Simulation summary

optB88-vdW gives columbium (Nb) a density of states within about 0.2 eV of the Fermi energy of 1.474 states/eV per atom and a mean magnitude of the group velocity on the Fermi surface of 5.761 10⁵ m/s.

PBEsol predicts that a neutral vacancy on the aluminum sublattice in layered alpha-lithium metaaluminate (52-atom supercell) has a mean radial shift ⟨Δr⟩ of the defect's first neighbours (negative if inward) of 0.119 Å and a maximum atomic displacement in the host lattice of 0.123 Å.

PBE predicts that a nitrogen-on-oxygen substitution in calcite-type gallium orthoborate (with 4.17% nitrogen) has a length of lattice vector a of 4.642 Å, a c lattice constant of 14.44 Å, an average nearest-neighbor distance at the doped site of 1.463 Å and a relative variation of the volume per atom of 0.516 %.

r2SCAN gives the (100) face of tetragonal ordered Ge0.5SiSn0.5C (I-4m2) (t_film = 5.2 Å) a surface energy of 1.56 J/m².

PBEsol predicts that the (010) face of 2-manganese tetraphosphide (t_film = 5.4 Å) (remark: doubtful) has a vacuum work function of 5.24 eV.

WC predicts that the (110) face of tetragonal Ti2HfN3 (I4/mmm) (t_film = 6.5 Å) (remark: doubtful: it includes the strain energy of another functional's geometry) has a surface energy of 1.60 J/m².

EAM (force field) gives the (111) face of cubic Zr3Mg (Pm-3m) (t_film = 5.1 Å) a surface energy of 1.29 J/m².

PW91 gives a neutral tellurium antisite on the zinc site in trigonal ordered Mg0.5Zn0.5Te (P3m1) (36-atom supercell) a theoretical largest eigenvalue gap in the neighborhood of the Fermi level of 0.813 eV and a theoretical energy gap between occupied and unoccupied states of 0.813 eV.